phonons alone in PBEsol, at 300 K, with spin-orbit coupling run on In₃Pt₂ in P3̄m1 finished: phonon-limited electrical resistivity at 300 K including spin-orbit coupling = 10.61 micro-ohm cm, electron λ_mfp (300 K, with SOC) = 18.2 nm
phonons alone in PBEsol, at 300 K, with spin-orbit coupling run on Y2Pt2In in P4/mbm finished: phonon-limited electrical resistivity at 300 K including spin-orbit coupling = 47.56 micro-ohm cm, electron λ_mfp (300 K, with SOC) = 4.1 nm